Compound	System	Theory	Remark	Thermodynamic charge-state transition energy (+1/0) measured from the valence band top of amorphous In$_{2}$O$_{3}$ [eV]
Mg substituting for In, with H added, near the a-HfO$_{2}$/a-In$_{2}$O$_{3}$ interface	3.0 Å from interface 1 on the amorphous In$_{2}$O$_{3}$ side	DFT (r2SCAN)	one site in one model; a metastable level in HSE06; the glass itself may hold the carrier; the same calculation in HSE06 missed its lab check	0.17